Simulation summary

Calculations on a Ga atom (bonded to 4 O at 1.83 to 1.88 Å) in amorphous InGaZnO4 of low density (4.75 g/cm³) (defect-free, quenched sample 4) with HSE06 on r²SCAN geometries (remark: such values missed their lab check; a learned potential made the glass) yield a ⁷¹Ga quadrupolar coupling constant C_Q of 15.9 MHz.